- Mg2ZnO3 [#123], substitutional bismuth on the zinc site (Bi_Zn), 1 in 8: DFT-PBEsol calculated largest eigenvalue gap in the neighborhood of the Fermi level 1.248 eV, calculated energy separation between the highest filled and lowest empty states 0.000 eV
- Zr2Ni2Ag [#127]: optPBE-vdW density of states within about 0.4 eV of the Fermi energy 0.794 states/eV per atom
- SnZrO3 [R-3], sheet, 1 layer: TASK CBM depth below vacuum 1.79 eV
- HfSn3S6Se2 [P3m1], neutral S vacancy (site 2 of 6), 36-atom cell, from the pure elements: rev-vdW-DF2 E_f 1.45 eV
- LiSc2NbO6 [#146], neutral niobium vacancy defect (Vac_Nb), 40-atom cell, from the pure elements: r2SCAN+rVV10 E_f 17.12 eV
- SrAu2SnS4(010) slab [#23], 15.2 Å film: PBEsol+D3 VBM depth below vacuum 5.36 eV
- Cs4BeP2 [R-3m], neutral Cs vacancy (11-fold site), 28-atom cell, from the pure elements: WC (remark: doubtful: it includes the strain energy of another functional's geometry) E_f 1.56 eV
- ordered Cd0.5Zn0.5Se0.5Te0.5(010) slab [#9], 8.6 Å film: DFT-HSE06 CBM depth below vacuum 3.60 eV
- Pb3SeTe2 [#129]: DFT-HSE06 volume 32.9 Å³/atom
- Ag3ZrSe4 [#42]: DFT-PBEsol density of states within about 0.4 eV of the Fermi energy 0.631 states/eV per atom
- Fe2TiO5 [#15], substitutional vanadium on the titanium site, 1 in 4: DFT-HSE06 (remark: doubtful: it includes the strain energy of another functional's geometry) ΔE_sub 1.83 eV
- YTlSSe(11-20) slab [#186], 8.0 Å film: DFT-PBEsol CBM depth below vacuum 2.71 eV
- La5YAg4 [P4/mmm]: DFT-PBEsol volume 27.8 Å³/atom
- Fr3K2AgSb2 [#166]: DFT-PBEsol B_0 16 GPa
- Ti2Pd3 [Cmcm], (100) surface, 7.0 Å film: DFT-PBEsol density of states within about 0.2 eV of the Fermi energy 1.300 states/eV per atom
- ordered TiMoS3.5Te0.5 [#156], substitutional zirconium on the titanium site (Zr_Ti) (3-fold site), 1 in 8: DFT-r2SCAN density of states within about 0.4 eV of the Fermi energy 0.290 states/eV per atom, spin polarisation in the vicinity of the Fermi level 22.02 %, total spin moment per cell 2.884 μ_B, maximum local spin moment 0.539 μ_B